## gaseous InMe2(PH3), name: dimethyl(phosphine)indium
ωB97M-V without VV10//ωB97X-D3(BJ) results
total dipole moment: 2.94 D